Computed values

Within DFT (PBE), AlSb in P3m1 (under +2.25% of biaxial strain in the (0001) plane) is found to have a calculated largest gap near EF of 0.653 eV and a calculated E_gap (HOMO-LUMO) of 0.653 eV. When unstrained AlSb (zincblende, F-43m) is measured, the band gap is 1.6 eV (0 K).
Within PBE+D3(BJ), sulfur substituting for chlorine in ordered TiNCl0.5Br0.5 in R3m (substitution level 1/4) is found to have a calculated largest gap near EF of 0.631 eV and a calculated E_gap (HOMO-LUMO) of 0.000 eV.
Within RPBE, a neutral hafnium monovacancy in ordered Hf0.25Ti0.75O2 in P-4m2 (supercell size: 48 atoms) is found to have a calculated largest gap near EF of 1.710 eV and a calculated E_gap (HOMO-LUMO) of 0.000 eV.
Within r²SCAN+rVV10, zinc substituting for indium (site 1 of 3) in In7PAs6 in R3 (substitution level 1/14) is found to have a calculated largest gap near EF of 0.279 eV and a calculated E_gap (HOMO-LUMO) of 0.000 eV.
Within HSE06@PBE, a neutral Ge-on-Sn antisite in Zn2SnGeO6 in R3 (40-atom cell) is found to have a calculated largest gap near EF of 3.863 eV and a calculated E_gap (HOMO-LUMO) of 3.863 eV.
Within PBE+D3(BJ), a neutral oxygen monovacancy (site 5 of 5) in In2GeSiO7 in Cm (supercell size: 33 atoms) is found to have a calculated largest gap near EF of 1.547 eV and a calculated E_gap (HOMO-LUMO) of 1.547 eV.
Within DFT (PBEsol), Sc2GaN3 in P3m1 is found to have a calculated largest gap near EF of 1.949 eV and a calculated E_gap (HOMO-LUMO) of 1.949 eV.
Within DFT-LDA, a neutral scandium monovacancy (site 1 of 3) in InSc6N7 in R-3m (supercell size: 42 atoms) is found to have a calculated largest gap near EF of 0.514 eV and a calculated E_gap (HOMO-LUMO) of 0.000 eV.
Within PBE+D3(BJ), a neutral fluorine monovacancy in rutile MgF2 (supercell size: 24 atoms) (remark: doubtful: a missing or small moment may come from starting with too little spin, or none) is found to have a calculated largest gap near EF of 5.087 eV and a calculated E_gap (HOMO-LUMO) of 0.000 eV. Experiment gives undoped MgF2 (P42/mnm) an optical gap of 11.8 eV (single crystal, approximate one-photon absorption edge).
A neutral Li vacancy in chalcopyrite LiInTe2 in I-42d (32-atom cell) was studied in vdW-DF-C09 (remark: doubtful: the moment doesn't fit the electron count, so bands are partly filled on this k-mesh), where its calculated largest gap near EF equals 1.367 eV and its calculated E_gap (HOMO-LUMO) equals 0.000 eV. Measurements on undoped LiInTe2 (tetragonal, I-42d) find a band gap of 1.5 eV (direct).
Within PW91, Ga3PAs2 in P3m1 is found to have a calculated largest gap near EF of 0.590 eV and a calculated E_gap (HOMO-LUMO) of 0.590 eV.
Ga2CoO4 in Fd-3m was studied in revPBE (remark: doubtful), where its calculated largest gap near EF equals 0.904 eV. When it is measured, the optical gap is 3.55 eV (single crystal, melt-grown bulk, ellipsometry).
Selenium substituting for chlorine in Mg2AsCl in P3m1 ((0001) biaxial strain ε∥ = -1.2% (ordered-cell indexing), 25% Se) was studied in DFT (PBE), where its calculated largest gap near EF equals 1.259 eV and its calculated E_gap (HOMO-LUMO) equals 0.000 eV.
calcite-type GaBO3 was studied in HSE06 hybrid DFT, where its calculated largest gap near EF equals 5.733 eV and its calculated E_gap (HOMO-LUMO) equals 5.733 eV.
YInN2 in P4/nmm was studied in PW91, where its calculated largest gap near EF equals 0.716 eV and its calculated E_gap (HOMO-LUMO) equals 0.716 eV.
Within DFT (PBEsol), gallium substituting for zinc in ordered ZnSe0.25S0.75 in P-43m (substitution level 1/16) is found to have a calculated largest gap near EF of 1.374 eV and a calculated E_gap (HOMO-LUMO) of 0.000 eV.